Formula & System & Functional & Remark & Energy of the conduction valley at 0.25 of the way from K to H relative to the band edge (undoped host) [eV] & Change on doping in the energy of the conduction valley at 0.25 of the way from K to H relative to the band edge [eV] & Depth of the valence valley at K below the valence band edge (undoped host) [eV] & Change on doping in the depth of the valence valley at K below the valence band edge [eV] \\
\hline
2H-WSe2 (P63/mmc) with As on 1.56% of the Se sites (5.0×10²⁰ cm⁻³) & bulk layered crystal, periodic array of neutral dopants, at the undoped r2SCAN+rVV10 lattice, no spin-orbit coupling & TASK on r2SCAN+rVV10 geometries & not checked against measurements & 0.096 & 0.000 & 0.222 & -0.025 \\
hexagonal 2H-WSe$_{2}$ (P63/mmc) with Se sites 2.08% occupied by As (6.7×10²⁰ dopants/cm³) & non-SOC calculation, bulk layered phase, ordered array of charge-neutral dopants, undoped lattice constants from r2SCAN+rVV10 & HSE06 on r2SCAN+rVV10 geometries & not checked against measurements & 0.256 & -0.010 & 0.190 & 0.015 \\
2H-phase MoSe$_{2}$ (P63/mmc) with 6.25% substitution of As for Se (dopant density 2.0×10²¹ cm⁻³) & non-SOC calculation, bulk layered phase, ordered array of charge-neutral dopants, undoped lattice constants from r2SCAN+rVV10 & HSE06 on r2SCAN+rVV10 geometries & not checked against measurements & 0.171 & -0.004 & 0.274 & 0.253 \\
hexagonal 2H-WSe$_{2}$ (P63/mmc) with W sites 3.12% occupied by Nb (5.0×10²⁰ dopants/cm³) & non-SOC calculation, bulk layered phase, ordered array of charge-neutral dopants, undoped lattice constants from r2SCAN+rVV10 & TASK on r2SCAN+rVV10 geometries & not checked against measurements & 0.096 & 0.018 & 0.222 & -0.036 \\